First-principles data

* SnSiO4 in Pmmm: SevenNet-0 (machine-learned potential) isotropic shear modulus μ (Hill approximation) 108.5 GPa, Hill-averaged Young's modulus 279.5 GPa, polycrystalline Poisson's ratio ν (Hill average) 0.288, speed of sound (longitudinal, polycrystalline) 8.039 km/s, polycrystalline shear wave velocity 4.389 km/s, Debye temperature from elastic constants 668.6 K
* fcc ruthenium(001) surface, d$_{slab}$ = 9.4 Å: PBE E$_{surf}$ 3.08 J m⁻²
* tellurium(111) surface in Pm$\bar{3}$m, cubic, d$_{slab}$ = 7.3 Å: PBEsol computed electronic band gap 0.00 eV [experiment: bulk Te (P3121): band gap = 0.34 eV (crystalline Te)]
* Ti$_{3}$Sn(001) surface in Cmcm, orthorhombic, d$_{slab}$ = 4.7 Å: PBEsol WF 4.32 eV
* B1 barium sulfide, point defect N$_\text{S}$, x_N = 25%: revPBE total spin moment m$_{s}$ of the cell 1 μ_B, highest spin moment of any atom 0.853 μ_B
* HfZrSe$_{2}$Te$_{2}$ in P2/m, monoclinic: r²SCAN+rVV10 near-Fermi-level density of states (DOS, window half-width ≈ 0.4 eV) 0.141 states/eV per atom
* palladium silicide in I4/mmm, tetragonal, point defect Au$_\text{Pd}$, +1.5% biaxial strain in the (001) plane, 1/16 doping: MS2 (remark: doubtful: it includes the strain energy of another functional's geometry) substitution energy 1.09 eV
* PtPdGe$_{2}$ in Pmn2$_{1}$, orthorhombic, point defect V$_\text{Pd}^{0}$, pure-element reservoirs, 32-atom supercell: PBEsol defect formation enthalpy ΔH$_{f}$ 1.43 eV
* TaSiAs(100) surface in P4/nmm, tetragonal, d$_{slab}$ = 7.0 Å: LDA near-Fermi-level density of states (DOS, window half-width ≈ 0.2 eV) 0.630 states/eV per atom
* HfZrVN$_{3}$(11$\bar{2}$0) surface in P3m1, trigonal, d$_{slab}$ = 7.9 Å: r2SCAN (remark: doubtful) WF 3.38 eV
* ordered SnAs$_{0.75}$P$_{0.25}$ in Pm$\bar{3}$m, cubic, point defect Sb$_\text{Sn}$ (next to 6 As), site fraction 1/16: PBE near-Fermi-level density of states (DOS, window half-width ≈ 0.4 eV) 0.370 states/eV per atom
* Zn$_{7}$Hg$_{2}$S$_{3}$Te$_{6}$ in Cm, monoclinic: PBE enthalpy of mixing ΔH$_{mix}$ from the P3m1 end members Hg$_{3}$STe$_{2}$ and Zn$_{3}$STe$_{2}$ 7.673 meV atom⁻¹
* MgZn$_{2}$Te$_{3}$ in P3m1, trigonal, point defect V$_\text{Zn}^{0}$ (site 4 of 4), supercell size: 36 atoms: LDA highest spin moment of any atom 0.009 μ_B
* LiF2H in R-3m, O substituting for F, 1 in 16: PBE+D3 substitution energy 3.97 eV
* MnFe$_{2}$CoNi$_{2}$ in P2/m, monoclinic: WC net magnetic moment μ 1.99 μB/atom
* alpha-hafnium nitride bromide, isolated sheet, number of layers: 2: r²SCAN+rVV10 ionisation energy 6.39 eV
* ordered Hf$_{0.75}$Ti$_{0.25}$O$_{2}$ in Immm, orthorhombic: PBEsol0 (remark: doubtful: it includes the strain energy of another functional's geometry) enthalpy of mixing ΔH$_{mix}$ from the P42/mnm end members TiO$_{2}$ and HfO$_{2}$ 21.82 meV atom⁻¹
* La$_{2}$AlGaO$_{6}$ in R$\bar{3}$, rhombohedral: MS2 (remark: doubtful: it includes the strain energy of another functional's geometry) enthalpy of mixing ΔH$_{mix}$ from the R$\bar{3}$c end members LaGaO$_{3}$ and LaAlO$_{3}$ 5.303 meV atom⁻¹
* rock-salt LuS in Fm-3m, (001) surface, 8.0 Å film: PBE computed electronic band gap 0.00 eV
* LaNi$_{2}$Si$_{2}$ in Fmmm, orthorhombic: PBEsol cell volume per atom 15.9 Å3/atom
* Pb2SSe in R-3m, (11-20) surface, 6.4 Å film: PBE WF 4.24 eV
* TiTaNbC$_{3}$ in P3m1, trigonal, point defect Mo$_\text{Ta}$, site fraction 1/4: PBEsol near-Fermi-level density of states (DOS, window half-width ≈ 0.4 eV) 0.341 states/eV per atom
* SrAlSnH(11$\bar{2}$0) surface in P3m1, trigonal, d$_{slab}$ = 4.5 Å: r2SCAN E$_{surf}$ 0.78 J m⁻²
* ordered Ga$_{0.5}$In$_{1.5}$O$_{3}$ in R3, rhombohedral, point defect Si$_\text{In}$ (site 2 of 3), site fraction 1/12: PBEsol lattice parameter a 5.354 Å, lattice parameter c 14.19 Å, doped-site bond distance d$_{avg}$, averaged over the 6 nearest neighbours 1.859 Å, ΔV/V (per-atom volumes) -1.439 %
* Na$_{4}$Li$_{2}$ZnGa$_{2}$ in Cm, monoclinic: PBEsol density 2.460 g/cc, average nearest-neighbor distance 2.779 Å, lattice parameter a 8.805 Å, b-axis length 5.152 Å, lattice parameter c 9.760 Å, β angle of the conventional unit cell 108.7 °
* MnFe(110) surface in P4/mmm, tetragonal, d$_{slab}$ = 10.3 Å: LDA (remark: doubtful) near-Fermi-level density of states (DOS, window half-width ≈ 0.2 eV) 1.664 states/eV per atom
* magnesium metasilicate in Imm2, orthorhombic, point defect Al$_\text{Si}$ (site 1 of 2), x_Al = 16.7%: B3LYP computed E$_{LUMO}$ − E$_{HOMO}$ 0.000 eV
* wurtzite CdSe in P63mc, (10-10) surface, 3.7 Å film: HSE06 computed electronic band gap 2.64 eV [experiment: bulk CdSe (wurtzite, P63mc): band gap = 1.75 eV (300 K)]
* NiSi in Pmmn, (001) surface, 14.0 Å film: r2SCAN (remark: doubtful: it includes the strain energy of another functional's geometry) E$_{surf}$ 2.04 J m⁻²
* ordered Si$_{0.875}$Ge$_{0.125}$ in P$\bar{4}$3m, cubic: PBE computed electronic band gap 0.42 eV
* K5Cl4I in C2/m, neutral K interstitial, 30-atom cell: r2SCAN (remark: doubtful: the moment doesn't fit the electron count, so bands are partly filled on this k-mesh) computed largest eigenvalue gap in the neighborhood of the Fermi level 3.786 eV, computed E$_{LUMO}$ − E$_{HOMO}$ 0.000 eV
* Si$_{4}$Ge$_{3}$C in P$\bar{4}$3m, cubic: PET-OMat-S (machine-learned potential) isotropic shear modulus μ (Hill approximation) 50.60 GPa, Hill-averaged Young's modulus 128.1 GPa, enthalpy of mixing ΔH$_{mix}$ from the F$\bar{4}$3m end members SiGe and SiC 251.9 meV atom⁻¹, polycrystalline Poisson's ratio ν (Hill average) 0.266, empirical Vickers hardness estimate 7.641 GPa, speed of sound (longitudinal, polycrystalline) 6.415 km/s